DFT results

Zr$_2$Pt$_3$NiSi$_4$ (No. 115), V$_\text{Pt}^{0}$ (5-fold site), 40-site supercell, all Δμ = 0 relative to the elemental phases by WC (remark: doubtful: it includes the strain energy of another functional's geometry) => formation energy 3.23 eV
Ca$_3$MgPd$_8$ (No. 1), V$_\text{Ca}^{0}$ (next to 3 Ca, 1 Mg and 12 Pd), 36-site supercell, all Δμ = 0 relative to the elemental phases by MS0 (remark: doubtful: it includes the strain energy of another functional's geometry) => formation energy 2.25 eV
YPt5As (P4/mmm), neutral Y vacancy, 28-atom cell, from the pure elements by PET-OMAD-S (machine-learned potential) => formation energy 5.47 eV
Cs$_2$AuAs (No. 63), V$_\text{Au}^{0}$, 32-site supercell, all Δμ = 0 relative to the elemental phases by r2SCAN => formation energy 1.66 eV
ZrFe$_6$P$_4$ (No. 187), Fe$_\text{P}^{0}$ (9-fold site), 33-site supercell, all Δμ = 0 relative to the elemental phases by r2SCAN => formation energy 4.38 eV
TiTaRu$_6$ (No. 123), C$_\text{i}^{0}$, 32-site supercell, all Δμ = 0 relative to the elemental phases by PET-OMat-S (machine-learned potential) => formation energy -0.58 eV
InGaZnO$_4$ (No. 160), Zn$_\text{i}^{0}$, 28-site supercell, all Δμ = 0 relative to the elemental phases by PBEsol => formation energy 3.59 eV
Ga$_4$Al$_2$P$_3$As$_3$ (No. 6), Ga$_\text{As}^{0}$ (site 2 of 3), 24-site supercell, all Δμ = 0 relative to the elemental phases by PBEsol+D3(BJ) (remark: doubtful: it includes the strain energy of another functional's geometry) => formation energy 1.75 eV
In$_3$Ga$_5$P$_8$ (No. 25), V$_\text{In}^{0}$ (site 2 of 2), 32-site supercell, all Δμ = 0 relative to the elemental phases by WC (remark: doubtful: it includes the strain energy of another functional's geometry) => formation energy 3.37 eV
Ti$_2$Pt$_2$S$_3$Se$_5$ (No. 6), V$_\text{S}^{0}$ (site 1 of 3), 24-site supercell, all Δμ = 0 relative to the elemental phases by rVV10 => formation energy 3.02 eV
HfTa$_3$C$_2$ (No. 194), Ta$_\text{i}^{0}$, 48-site supercell, all Δμ = 0 relative to the elemental phases by HSE06 (remark: doubtful: it includes the strain energy of another functional's geometry) => formation energy 6.93 eV
B$_2$AsP (No. 115), As$_\text{B}^{0}$, 32-site supercell, all Δμ = 0 relative to the elemental phases by r²SCAN+rVV10 (remark: doubtful: it includes the strain energy of another functional's geometry) => formation energy 4.38 eV